Computed values

Within MS-PBEl, Au(K)^× in RbKAuSb in P21/m (32-atom cell, from the pure elements) (remark: doubtful: it includes the strain energy of another functional's geometry) is found to have a formation energy of 0.59 eV.